compound  symmetry  system  theory  remark  formation energy [eV]
ε-FeSi-type NiSi  -  neutral Ni monovacancy, 32-atom supercell, Si-rich conditions  DFT (PBEsol)  -  0.19
α-Al2S3  P61  neutral Al vacancy (5-fold site), 30-atom cell, Al-rich  DFT (r2SCAN)  doubtful: it includes the strain energy of another functional's geometry  5.89
Cd$_{4}$Zn$_{2}$S$_{3}$Se$_{3}$  P3m1  neutral Se self-interstitial, 36-atom supercell, elemental reference states  PET-OMat-S (machine-learned potential)  -  1.43
BaTiO$_{3}$  Cmm2  neutral Ti self-interstitial, +2.4% biaxial (110) strain, 30-atom supercell, elemental reference states  DFT (r2SCAN)  doubtful: it includes the strain energy of another functional's geometry  3.10
CaPdPb  P$\bar{6}$2m  neutral Pd monovacancy (next to 3 Ca and 6 Pb), 27-atom supercell, elemental reference states  DFT (PBEsol)  -  1.24
MnS  R$\bar{3}$m  neutral S monovacancy, 28-atom supercell, Mn-rich conditions  DFT (PBEsol)  -  2.00
Cd2SeTe  P2  neutral Se vacancy (site 2 of 2), 24-atom cell, from the pure elements  DFT (PBEsol)  doubtful: it relaxed to a cell whose proportions differ from the given one's by over 8%  2.78
TiW  Pm-3m  neutral W vacancy, 32-atom cell, W-rich  DFT (PBE)  -  1.60
CuSn$_{3}$O$_{4}$  Pmm2  neutral Sn monovacancy (site 2 of 2), 32-atom supercell, elemental reference states  DFT (PBE)  doubtful: it includes the strain energy of another functional's geometry  2.63
Pb$_{3}$STe$_{2}$  I4/mmm  neutral Pb monovacancy (next to 1 S and 5 Te), 30-atom supercell, elemental reference states  SevenNet-l3i5 (machine-learned potential)  -  0.92
Ru$_{2}$CoCuAl$_{8}$  P4/mmm  neutral Cu-on-Al antisite, 24-atom supercell, elemental reference states  DFT (PBE)  -  0.57
Cs$_{4}$HgCdTe$_{2}$  R$\bar{3}$m  neutral Cd-on-Hg antisite, biaxially strained by -2% in the (0001) plane ({111} in cubic notation), cell of 32 atoms, elemental reference states  DFT (PBE)  -  0.58